First-principles data

| Crystal | Case | Functional | Remark | Result |
|---|---|---|---|---|
| isolated Ni_ad on Cl:Si(100)-(2×1) (one Si–Cl bond per dimer atom) | - | rev-vdW-DF2 | the same calculation in r2SCAN+rVV10 missed its lab check on barriers; the adatom is metastable, as it's lower once it enters or rearranges the surface; it may sink or react before it hops; it lies within the top layers, so is no ordinary adatom; the saddle lies beneath the surface | surface migration energy by the hopping mechanism, easiest direction 0.622 eV |
| amorphous 1:4:1 indium-gallium-zinc oxide | Ga atom (bonded to 4 O; 3.83 Å from the defect) at interstitial H (charge -1; as a hydroxyl; nearest metals Ga at 2.3 Å, Ga at 2.5 Å, Ga at 2.5 Å, Ga at 2.9 Å and In at 3.3 Å) | DFT-r2SCAN | such values missed their lab check; a learned potential made the glass; metals trap two of the electrons, and in HSE06 such forms are almost never as stable as charge +1; includes a lasting rearrangement of the glass | C_Q(⁷¹Ga) 6.6 MHz; asymmetry parameter of the nuclear quadrupole interaction 0.59 |